Computed values

Compound; System; Theory; Remark; Initial-state Zn 1s core-level shift (CLS) from the mean Zn binding energy in the defect-free film [eV]; Change in the atom's initial-state Zn 1s binding energy on introducing the defect [eV]
amorphous InGaZnO4 (cooled at 270 K/ps); "Zn atom (bonded to 4 O; 3.94 Å from the defect) at interstitial H (charge +1; as a hydroxyl; nearest metals Ga at 2.3 Å, Ga at 2.7 Å, Zn at 2.7 Å, In at 2.8 Å and Zn at 3.0 Å)"; r2SCAN meta-GGA; "not checked against measurements; a learned potential made the glass; without the cell's charged background, about 0.2 eV higher per unit of positive charge; with the core hole its sign may differ"; 0.06; 0.05